the interface of Ge0.78125Si0.21875 with Ge0.65625Si0.34375, (001) orientation, at the in-plane lattice constant of Ge0.65625Si0.34375 was studied in HSE06 with spin–orbit coupling, where its ΔEc (Ge0.65625Si0.34375 relative to Ge0.78125Si0.21875) equals -0.094 eV, its ΔEv (Ge0.78125Si0.21875 relative to Ge0.65625Si0.34375) equals 0.126 eV, its theoretical band gap of Ge0.78125Si0.21875 equals 0.905 eV and its theoretical band gap of Ge0.65625Si0.34375 equals 0.937 eV. the α2-Ti3Al(10-10)/zinc-blende ZnTe(110) interface was studied in r²SCAN+rVV10, where its minimum interfacial distance equals 2.51 Å and its interface dipole potential equals 0.02 eV. P-3m1 Ge2Sb2Te5(0001) on P63/m Sr3GaN3(0001) was studied in r²SCAN+rVV10 with HSE06 band edges, where its ΔEv (Ge2Sb2Te5 relative to Sr3GaN3) equals 0.37 eV and its ΔEc (Ge2Sb2Te5 relative to Sr3GaN3) equals -0.72 eV. Within r²SCAN, Pt impurity at the Ni site of the NiGe(212)/Ge(001) heterointerface (impurity sheet density 1.55×10¹⁴ cm⁻²) (remark: the contact is strongly strained; an idealized interface; this method failed its lab check) is found to have an E(Ge site, interior of Ge) − E(main interface site) of 1.62 eV, a solute energy relative to the main interface site (substituted for Ni, second atomic layer on the NiGe side) of 0.00 eV, an E(Ni site, NiGe atomic layer 3) − E(main interface site) of 0.07 eV and an E(Ni site, bulk NiGe) − E(main interface site) of 0.17 eV. Within r²SCAN with HSE06 band edges, the Si(001)/V3Ge interface is found to have an n-type SBH of 0.45 eV and a p-type SBH of 0.66 eV. P63mc BeO(11-20) on P-62m CaAgP(10-10) was studied in r²SCAN+rVV10 with HSE06 band edges, where its ΔEv (BeO relative to CaAgP) equals -5.27 eV and its ΔEc (BeO relative to CaAgP) equals 4.18 eV. RuAl(110) deposited on β-YF3-type YF3(111) was studied in r²SCAN+rVV10 with HSE06 band edges, where its n-type SBH equals 3.88 eV. Within r²SCAN+rVV10 with HSE06 band edges, Im-3m W(110) on P63mc CdS(10-10) (remark: this method failed a lab check: a barrier's change between two metals on one substrate) is found to have an n-type SBH of 0.02 eV and a p-type SBH of 2.18 eV. Ti2Pd3 on BP(110) was studied in r²SCAN, where its interface energy per unit area equals 1.31 J m⁻². cubic MgSe2(100) on a cubic CaTe(100) substrate was studied in r²SCAN+rVV10 with HSE06 band edges, where its ΔEv (MgSe2 relative to CaTe) equals -0.37 eV and its ΔEc (MgSe2 relative to CaTe) equals 0.27 eV. orthorhombic Rb2PtS2(011) on a trigonal Te(10-10) substrate was studied in r²SCAN+rVV10 with HSE06 band edges, where its ΔEv (Rb2PtS2 relative to Te) equals -0.16 eV and its ΔEc (Rb2PtS2 relative to Te) equals 1.84 eV. Within r²SCAN+rVV10 with HSE06 band edges, cubic LaPt2(100) deposited on rhombohedral LaCuO2(01-12) (remark: this method failed a lab check: a barrier's change between two metals on one substrate) is found to have an n-type SBH of 1.22 eV and a p-type SBH of 2.59 eV. hexagonal AlN(10-10) on a cubic PbSe(100) substrate was studied in r²SCAN+rVV10 with HSE06 band edges, where its ΔEv (AlN relative to PbSe) equals -2.18 eV. Within r²SCAN with HSE06 band edges, the 6H-SiC(000-1)/NbGa3 interface (remark: this method failed its lab check) is found to have an n-type SBH of 1.67 eV and a p-type SBH of 1.23 eV. the tetragonal Si3Ge(112) [diamond structure (110)]/cubic BaS(100) interface was studied in r²SCAN+rVV10, where its work of separation equals 0.57 J m⁻², its minimum interfacial distance equals 2.23 Å and its interface dipole potential equals 2.49 eV. Within r²SCAN+rVV10 with HSE06 band edges, rhombohedral Bi(01-12) deposited on α-SnWO4(110) (remark: this method failed a lab check: a barrier's change between two metals on one substrate) is found to have an n-type SBH of 0.15 eV and a p-type SBH of 1.63 eV. Within r²SCAN+rVV10 with HSE06 band edges, P42/mnm TaO2(100) on P63/mmc MoSe2(0001) (remark: this method failed a lab check: a barrier's change between two metals on one substrate) is found to have an n-type SBH of 0.31 eV and a p-type SBH of 1.09 eV. Within r²SCAN+rVV10, Pt(001) deposited on monoclinic tungsten trioxide-type WO3(001) (remark: this method failed a lab check: a work of adhesion's change between two substrates) is found to have a work of separation of 0.73 J m⁻², a W_adh (upper limit 2 × metal surface energy) of 0.73 J m⁻² and an equilibrium wetting angle θeq of 135 degrees. orthorhombic GeS(100) on a rhombohedral YI3(0001) substrate was studied in r²SCAN+rVV10 with HSE06 band edges, where its ΔEv (GeS relative to YI3) equals 1.59 eV and its ΔEc (GeS relative to YI3) equals -0.10 eV. orthorhombic Sr2Sn(100) on a rhombohedral NaHF2(11-20) substrate was studied in r²SCAN+rVV10 with HSE06 band edges, where its ΔEv (Sr2Sn relative to NaHF2) equals 7.94 eV and its ΔEc (Sr2Sn relative to NaHF2) equals -0.94 eV. crystalline W3Al on amorphous Al2O3 with 4.5 O/nm² between them was studied in r²SCAN (remark: a learned potential made the glass), where its vacuum work function of the separated metal slab equals 4.976 eV and its W_sep (unrelaxed) equals 1.886 J m⁻². Mn_Ga at the InAs/GaSb(001) interface (impurity sheet density 1.33×10¹⁴ cm⁻²) was studied in HSE06, where its ΔE_seg (GaSb bulk → interface) equals -0.02 eV. a-Pr0.6Ge0.4O1.7/GaN was studied in r²SCAN (remark: a learned potential made the glass), where its density of the insulating layer equals 5.655 g cm⁻³ and its high-frequency dielectric constant of the insulator equals 3.613. Within HSE06 with spin–orbit coupling, the interface of Ge0.25Si0.75 with Ge0.875Si0.125, (110) orientation, at the in-plane lattice constant of Ge0.25Si0.75 is found to have a ΔEc (Ge0.875Si0.125 relative to Ge0.25Si0.75) of 0.180 eV, a ΔEv (Ge0.25Si0.75 relative to Ge0.875Si0.125) of -0.667 eV, a theoretical band gap of Ge0.25Si0.75 of 1.035 eV and a theoretical band gap of Ge0.875Si0.125 of 0.549 eV.